First-principles data

Within r2SCAN, Ti2PbC (space group P63/mmc) is found to have a Re(ε) at 633 nm of 1.8 and an Im(ε) at 633 nm of 17. Within r2SCAN+rVV10, La3Se5 (space group P63/mcm) is found to have a Re(ε) at 633 nm of 8.1 and an Im(ε) at 633 nm of 0.75. Within r2SCAN, BaAg2Al (space group R-3m) is found to have a Re(ε) at 633 nm of -9.9 and an Im(ε) at 633 nm of 8.2. YTi4N6 (space group Cmcm) was studied in r2SCAN, where its Re(ε) at 633 nm equals 10 and its Im(ε) at 633 nm equals 2.3. LuCu4Al (space group Cmmm) was studied in r2SCAN, where its Re(ε) at 633 nm equals -12 and its Im(ε) at 633 nm equals 7.0. Ti3Ni2Ir2 (space group C2/m) was studied in r2SCAN, where its Re(ε) at 633 nm equals 6.1 and its Im(ε) at 633 nm equals 32. BaMg5In2 (space group Immm) was studied in r2SCAN, where its Re(ε) at 633 nm equals -8.0 and its Im(ε) at 633 nm equals 26. ScIrCuAl (space group F-43m) was studied in r2SCAN, where its Re(ε) at 633 nm equals -2.9 and its Im(ε) at 633 nm equals 9.7.